Computed values

According to r2SCAN, trigonal NbSSe (space group No. 156) (remark: doubtful) has a N(E) within ~0.4 eV of E_F of 0.678 states/eV per atom.
At the PBE level, an Al-for-Ge substitution in monoclinic Ta2W2GeSi7 (space group No. 8) (1 in 4) shows a N(E) within ~0.4 eV of E_F of 0.241 states/eV per atom.
At the r2SCAN level, a N-for-O substitution (next to 4 Mg and 2 Zn) in tetragonal Mg6CrZnO8 (space group No. 123) (1 in 16) shows a N(E) within ~0.4 eV of E_F of 0.034 states/eV per atom, a spin polarisation in the vicinity of the Fermi level of 99.99 %, a total magnetic moment per cell of 7 μB and a max. atomic spin moment m_s of 2.808 μB.
At the r2SCAN level, TiNbB4 (space group P-3m1) shows a N(E) within ~0.4 eV of E_F of 0.248 states/eV per atom.
According to PBEsol, a neutral Al vacancy in CaF2-type PtAl2 (24-atom cell) has a N(E) within ~0.4 eV of E_F of 0.417 states/eV per atom.
At the r2SCAN level, a Cu-for-Ni substitution in triclinic Co3Ni2Si10 (space group No. 2) (1 in 4) shows a N(E) within ~0.4 eV of E_F of 0.175 states/eV per atom.
At the PBEsol level, cubic Ni2ZnGe (space group No. 225) shows a N(E) within ~0.4 eV of E_F of 0.515 states/eV per atom.
According to PBEsol, neutral antisite Ag on the Mg sublattice in rhombohedral MgAg (space group No. 166) (32-atom cell) has a N(E) within ~0.4 eV of E_F of 0.321 states/eV per atom.